[DFT (PBE)] SnTiS2Se2, atomically thin sheet, keeping the HfSnS2Se2 lattice: theoretical bandgap = 0.00 eV
[r2SCAN+rVV10] Ti2SiGeN4O2 in P1: theoretical bandgap = 2.84 eV